Calculated properties

According to r2SCAN+rVV10, tungsten dioxydiiodide (Imm2, No. 44) has a formation energy per atom of -1.35 eV atom⁻¹. According to r²SCAN, ReNiOs (Ama2, No. 40) has a net magnetization of 0.00 Bohr magnetons per atom. According to r²SCAN, SrTa2O6 (P-31m) has a bulk modulus of 105 GPa. According to r²SCAN, LaPdBi (P6<sub>3</sub>mc, No. 186) has a cell volume per atom of 26.4 Å^3/atom. According to r²SCAN, Gd2ZnSb4 (I-4m2) has a computed band gap E<sub>g</sub> of 0.00 eV. According to diffusion Monte Carlo on cohesion (with LDA's fixed nodes), LiCaSb (Pnma, No. 62) has an atomisation energy per atom calculated with diffusion QMC of 3.11 eV atom⁻¹. According to r²SCAN, SrSmIr (Pbcm, No. 57) has a formation energy per atom of -0.55 eV atom⁻¹. At the r2SCAN+rVV10 level, BiHgAuS<sub>3</sub> (Cc, No. 9) shows a cell volume per atom of 25.4 Å^3/atom. At the HSE06 level, NaBiO2 (Fdd2) shows a computed band gap E<sub>g</sub> of 2.46 eV. At the r2SCAN+rVV10 level, NiI4 (C2/m) shows a net magnetization of 0.39 Bohr magnetons per atom. At the r²SCAN level, ScNiIn2 (Cmcm) shows a crystal density of 7.29 g/cm3, an energy above the lowest-energy combination of other phases of -18 meV per atom, an E<sub>coh</sub> of 3.82 eV atom⁻¹ and a density of states at the Fermi energy of 0.41 per eV per atom. According to r2SCAN with spin-orbit coupling, SrTa2O3(BO3)2 (R32) has a fraction of the CBM spin texture along a single axis (r2SCAN) of 50 %, an overall uniaxial spin fraction at the conduction band minimum in r²SCAN of 50 % and a r2SCAN VBM valley splitting of 0.000 meV. According to r²SCAN, Ti<sub>2</sub>Si<sub>2</sub>O<sub>7</sub> (C2/m, No. 12) has a cell volume per atom of 11.0 Å^3/atom. At the r²SCAN level, LiTaCo<sub>2</sub>H<sub>6</sub> (Fm-3m, No. 225) shows a cell volume per atom of 6.7 Å^3/atom. According to r²SCAN, SrYbO2 (R-3m) has a computed band gap E<sub>g</sub> of 0.00 eV. Measurements on CsI (Pm-3m) find a formation enthalpy of -337 kJ/mol (298 K). At the PBE level, cesium iodide (R-3, No. 148) shows a formation energy per atom of -1.47 eV atom⁻¹.